First-principles data

## ScNbIr2Sb2 (Pmn21), (100) surface, terminated by ScNbIr2Sb2 over ScNbIr2Sb2
r²SCAN results
γ<sub>surf</sub>: 1.72 J m-2